DFT results

r2SCAN+rVV10 predicts that the band of the bend of OH bonded to Hf and Si (mixed with the Si-O stretch of OH bonded to Si; bend of OH bonded to Si; 2 modes per cell) at the reacting site before the step Hf-O-H* + Zr(NMe2)4 → Hf-O-Zr(NMe2)3* + HNMe2 (earlier: HfCl4 binds at O-H and loses Cl as HCl, then H2O replaces the grafted group's Cl with OH, releasing HCl (three times)) on (101) surface of α-cristobalite SiO2 with 4.9 Q³ silanols/nm² (simulation cell of 1.6 nm²) (remark: such values missed their lab check in r2SCAN+rVV10) has an ω_harm (lowest mode of the band) of 996 cm^-1, a harmonic frequency ω of the band's highest-frequency mode of 1015 cm^-1, a harmonic vibrational wavenumber for light polarised along the surface normal of 996 cm^-1 and a harmonic IR band position for light polarized parallel to the surface of 1005 cm^-1.